DFT results

When HfNb2Al4 (I4/mmm, tetragonal) is calculated with r²SCAN, the computed band gap is 0.0 eV.
We ran HSE on PoSeS (P2_1/m, monoclinic) and found that its computed band gap is 0.9 eV.
When Zn2CoF6 (R3, rhombohedral) is calculated with HSE, the computed band gap is 4.5 eV.
We ran HSE on Li4SnRuO6 (C2, monoclinic) and found that its computed band gap is 2.0 eV.
When Ti15VO24 (P1, triclinic) is calculated with HSE, the computed band gap is 1.6 eV.
When Zr2ON2 (Pnma, orthorhombic) is calculated with r²SCAN, the computed band gap is 0.2 eV.
We ran HSE on AlPO4 (P-1, triclinic) and found that its computed band gap is 7.5 eV. In experiments on AlPO4 (phase not stated), the optical gap is 8.1 eV.
We ran r2SCAN+rVV10 on SrLaCuSe3 (Pnma, orthorhombic) and found that its computed band gap is 1.4 eV.